Computed values

Q: What does r2SCAN+SOC give for Zr<sub>3</sub>Mo<sub>2</sub> [R-3m]?
A: The theoretical electronic band gap is 0.00 eV.

Task: estimate the PET-OMat-S+D3(BJ) (machine-learned potential) result for As2Se5 [Fdd2] (remark: without LO-TO splitting).
Answer: highest Γ-point phonon frequency 286 cm⁻¹

Task: estimate the HSE06 result for Ca<sub>2</sub>DyO<sub>3</sub> [P-3m1].
Answer: density of states within about 0.2 eV of the Fermi energy 0.403 states/eV per atom, spin polarization ratio near the Fermi energy -75.05 % and maximum local spin moment 4.228 μB

Q: What does HSE06 give for Sr<sub>2</sub>AuZn [Amm2] (remark: doubtful: it includes the strain energy of another functional's geometry)?
A: The enthalpy of formation is -0.45 eV atom⁻¹.

Task: estimate the HSEsol result for Ca<sub>2</sub>Zn<sub>2</sub>In [Immm].
Answer: theoretical electronic band gap 0.00 eV

Task: estimate the RS-DDH result for YAlCO [R-3m].
Answer: theoretical minimum direct energy gap 1.952 eV

Task: estimate the vdW-DF-cx result for CuHg<sub>2</sub>GaS<sub>4</sub> [I-4].
Answer: average volume per atom 22.2 Å^3/atom

Q: What does HSE06 give for Ta<sub>2</sub>CuCS<sub>2</sub> [P3m1]?
A: The density of states within about 0.2 eV of the Fermi energy is 0.162 states/eV per atom.

Task: estimate the GGA-PBEsol result for La2SeSCl2 [Pmn21].
Answer: CBM effective mass 0.69 m_0

Task: estimate the HSE06 result for InGa<sub>4</sub>Sb<sub>5</sub> [Imm2].
Answer: theoretical minimum direct energy gap 0.565 eV

Q: What does PET-MAD-S 1.6 (machine-learned potential) give for trigonal Hg4SSeTe2 [#156]?
A: The enthalpy of formation is -0.20 eV atom⁻¹.

Task: estimate the M05-2X result for Ba<sub>2</sub>ScBiO<sub>6</sub> [R-3] (-2% (0001) biaxial strain) (remark: doubtful: the cell's symmetry or starting geometry may have kept it from a lower structure).
Answer: theoretical minimum direct energy gap 7.213 eV